{"formula": "tetragonal intermetallic Ta3Au2", "sg": "I4/mmm", "xc": "r2SCAN+SOC", "V/N [Å³ per atom]": 17.5}